First-principles data

LDA run on TiWInC (P-6m2) finished: formation energy from the elements = -0.43 eV per atom
HSE06 run on SrAlInSnO6 (R3) finished: formation energy from the elements = -2.24 eV per atom
r2SCAN run on Ti3MoN2 (Imm2) finished: formation energy from the elements = -1.18 eV per atom
PET-OMat-S (machine-learned potential) run on GaB2N2P (I-4m2) finished: formation energy from the elements = -0.32 eV per atom